Computed values

Crystal  Case  Theory  Remark  Result
P63mc phase of ZnO incorporating 2.6×10²¹ As atoms per cm³ in place of 6.25% of its Zn atoms  periodic array of neutral dopants, at the undoped r2SCAN lattice, site symmetry m  r2SCAN meta-GGA  not checked against measurements  mean nearest-neighbor distance of As 2.097 Å; shortest nearest-neighbor distance of As 1.780 Å; longest nearest-neighbor distance of As 2.998 Å; displacement of As from the lattice site 0.29 Å; mean nearest-neighbor distance of the replaced atom in the undoped host 1.973 Å; mean linear lattice strain if the cell were freed 0.346 %
P63mc phase of GaN incorporating 1.2×10²¹ As atoms per cm³ in place of 2.78% of its N atoms  periodic array of neutral dopants, at the undoped r2SCAN lattice, site symmetry 3m  r2SCAN meta-GGA  not checked against measurements  mean nearest-neighbor distance of As 2.238 Å; shortest nearest-neighbor distance of As 2.232 Å; longest nearest-neighbor distance of As 2.254 Å; displacement of As from the lattice site 0.05 Å; mean nearest-neighbor distance of the replaced atom in the undoped host 1.948 Å